compound & case & method & remark & ¹⁷O quadrupolar coupling constant C_Q [MHz] & quadrupole asymmetry parameter η \\
\hline
low-density a-InGaZnO$_{4}$ model with ρ = 5.24 g·cm⁻³ & O atom (bonded to 2 In, 1 Ga and 1 Zn; 3.60 Å from the defect) at an O vacancy holding one H (charge +1; as H on metal; the missing O was bonded to 2 In and 2 Zn; nearest metals In at 2.2 Å, Zn at 2.3 Å, Zn at 3.2 Å, In at 3.3 Å and Ga at 3.5 Å) & r²SCAN & such values missed their lab check; a learned potential made the glass; includes a lasting rearrangement of the glass; the sign means little, as η is near 1 & 1.62 & 0.91 \\